Calculated properties

With DFT (r2SCAN), we obtain for brittle cleavage parallel to the (110) crystallographic plane of CZr (space group #225) (cut between atomic planes 1.67 Å apart, with Zr and C outermost on both sides) a decohesion stress at 1.4 Å opening without atomic relaxation of 28.7 GPa, a decohesion stress at 1.9 Å opening without atomic relaxation of 17.2 GPa, a decohesion stress at 2.6 Å opening without atomic relaxation of 7.63 GPa and a decohesion stress at 3.6 Å opening without atomic relaxation of 2.29 GPa.
Calculations on gaseous Rh(C2H4)(CO)⁻ (singlet, anion of: carbonyl(ethylene)rhodium) with ωB97X-D3(BJ) yield a Rh Hirshfeld charge of -0.09 e, a total Hirshfeld charge of the C2H4 fragment of -0.49 e and a Hirshfeld fragment charge of CO of -0.42 e.
Calculations on a Zn atom (bonded to 4 O; 3.74 Å from the defect) at an O vacancy (charge +2; the missing O was bonded to 2 In and 1 Zn; nearest metals Zn at 2.0 Å, In at 2.4 Å, In at 2.5 Å, In at 3.4 Å and In at 3.5 Å) in amorphous In-Ga-Zn-O (In:Ga:Zn = 5:1:3) with LAK on r2SCAN geometries (remark: such values missed their lab check; a learned potential made the glass; the sign means little, as η is near 1) yield a ⁶⁷Zn quadrupolar coupling constant C_Q of 20.7 MHz.
With ωB97M-V without VV10//ωB97X-D3(BJ), we obtain for gaseous AlMe(acac) (name: (acetylacetonato)(methyl)aluminium) (remark: not checked against measurements) a mean static electronic polarizability ⟨α⟩ of 18.7 Å³.
Calculations on a Zn atom (bonded to 2 C, and to O and Zn of the surface) of intact adsorbed ZnEt2 on clean amorphous InGaZnO₄ surface (coverage 0.86 per nm²) with PBEsol ΔSCF on r2SCAN+rVV10 geometries (remark: not checked against measurements; one small patch, and a learned potential made the glass; at best metastable, as a reacted form is lower) yield a core-level Zn 2p3/2 binding-energy shift (relative to Zn bonded to 2 C in gaseous ZnEt2) of -0.55 eV.
With DFT (r2SCAN), we obtain for a free-standing 0.44 nm diameter [100] nanowire of TaAs (space group I41md) (3 atoms per repeat, as TaAs2, 300 K, current along the wire) (remark: not checked against measurements; the relaxation wasn't fully converged; magnetic here, unlike the bulk, perhaps spuriously) a conductance in the ballistic limit of 1.99 G₀, a ballistic conductance per unit cross-sectional area of 1.02 ×10¹⁵ S/m², a Sharvin conductance per unit area relative to the bulk value of 24.9, a conductivity ratio σ/σ_bulk assuming equal, constant relaxation times of 26.8 and a percentage of ballistic conductance carried by majority-spin electrons of 100 %.
Calculations on an F atom (bonded to C, and to Hf of the surface; one of 2 alike) of intact adsorbed octafluorocyclobutane on monoclinic HfO₂(1̄11) hydroxylated to 2.3 bridged and 2.3 terminal OH groups/nm² (coverage 0.76 per nm²) with r2SCAN ΔSCF on r2SCAN+rVV10 geometries (remark: its lab check passed, but had no case like this) yield a F 1s core ionization energy (relative to the vacuum level of the surface with no adsorbate, calibrated using one experimental peak) of 694.07 eV.
Calculations on Hf₀.₅Zr₀.₅O₂ (polar orthorhombic, Pca2_1) co-doped with Y on 6.25% and Sc on 6.25% of cation sites, with charge-compensating vacancies on 3.12% of the O sublattice (stress-free, one quasi-random Hf14Zr14Y2Sc2O62 cell, single domain, axis 1 the long one and 3 along the polarization as counted from fluorite) with r2SCAN+rVV10 (remark: not checked against measurements; the polar phase is strongly distorted) yield a piezo coefficient d31 of 16.0 pm/V, a piezo coefficient d32 of -6.3 pm/V, a piezo coefficient d15 of 6.7 pm/V and a piezo coefficient d24 of 24.1 pm/V.
Calculations on the band of the O-H stretch of hydrogen-bonded OH bonded to two Al (the highest in wavenumber of 3 such; one mode per cell) at the reacting site after the step O-H* + MoF6 → O-MoF5* + HF on hydroxylated α-Al₂O₃(0001) surface with 15.3 bridging OH groups per nm² (1.4 nm² cell) with DFT (PBEsol) (remark: not checked against measurements; the product may have lower forms; rough, from few k-points) yield an infrared band strength per cell, summed over the two in-plane axes of 90 km/mol.
With harmonic transition-state theory on RPBE//rev-vdW-DF2, we obtain for *SiCl₂I → *SiClI + *Cl on the Ni/Si-terminated NiSi(111) facet a base-10 logarithm of the forward reaction rate constant in s⁻¹ at 200 °C of 9.9, a base-10 logarithm of the forward reaction rate constant in s⁻¹ at 300 °C of 10.3 and a base-10 logarithm of the forward reaction rate constant in s⁻¹ at 400 °C of 10.7.
Calculations on gaseous ReO3H (name: hydridotrioxorhenium) with ωB97M-V//ωB97X-D3(BJ) yield a Re 5d contribution to the orbital occupied by the extra electron at the optimized anion geometry of 53 %, an O 2p contribution to the orbital occupied by the extra electron at the optimized anion geometry of 43 %, an added-electron orbital character not attributable to occupied free-atom shells (geometry-optimized anion) of 4 % and an RMS radius of the excess-electron orbital in the relaxed anion of 1.5 Å.
With DD-PBE0 + transition-state theory with r2SCAN prefactors, we obtain for oxygen vacancy in amorphous gallium–zinc oxide (Ga:Zn atomic ratio 1:2) (156-atom sample no. 7) (remark: a learned potential made the glass; not checked against measurements; the highest saddle's energy is only estimated; corrected for the glass's own relaxation) a log10 diffusion coefficient (cm²/s) of the defect with charge +2 at T = 100 °C of -21.2, a log10 diffusion coefficient (cm²/s) of the defect with charge +2 at T = 200 °C of -16.7, a log10 diffusion coefficient (cm²/s) of the defect with charge +2 at T = 300 °C of -13.9 and a log10 diffusion coefficient (cm²/s) of the defect with charge +2 at T = 400 °C of -11.9.
Calculations on zinc blende AlN with Sc on 41.7% of the cation sites (stress-free, one quasi-random Al28Sc20N48 cell) with DFT-LDA (remark: not checked against measurements) yield a relative energy (wurtzite phase = 0) of 63.1 meV per formula unit.
With optB88-vdW//rev-vdW-DF2, we obtain for Ti7O13 (space group P-1) (remark: has imaginary modes; open d shells are described poorly without a U; a lower electronic state may exist; only collinear orders in a small cell were searched) a M_tot per f.u. of 1.02 Bohr magnetons and a max. atomic moment of 0.27 Bohr magnetons.
Calculations on the complex formed by a C self-interstitial and O at an interstitial site in 4H-CSi (4H polytype, charge -1, spin 1/2, about Cs symmetry, nucleus: C with 4 Si at 1.83 to 1.94 Å, 3.13 Å from the atom with the most spin, mean of 2 alike) with hybrid DFT (HSE06) yield an A_iso(¹³C) of 23.8 MHz, a ¹³C anisotropic hyperfine parameter b (A∥ = a + 2b) of 2.38 MHz, a spin density integrated over the atom's Voronoi cell of 0.022 electrons, a site-projected net spin of s character (PAW sphere) of 0.004 electrons and an atomic p spin population ρp (PAW sphere) of 0.012 electrons.
Calculations on a Zn atom (bonded to 4 O; 3.23 Å from the defect) at interstitial H (charge -1; as H on metal; nearest metals Zn at 1.7 Å, Zn at 1.7 Å, Zn at 2.6 Å, In at 3.0 Å and Zn at 3.1 Å) in amorphous In-Zn-O with In:Zn = 1:3 with DFT (r2SCAN) (remark: not checked against measurements; a learned potential made the glass; usually not the lowest form at this charge; includes a lasting rearrangement of the glass; without the cell's charged background, about 0.2 eV higher per unit of positive charge; with the core hole its sign may differ) yield an initial-state Zn 1s core-level binding energy shift relative to the Zn average in the defect-free film of -0.05 eV and an initial-state ΔBE(Zn 1s) vs. the same atom without the defect of 0.27 eV.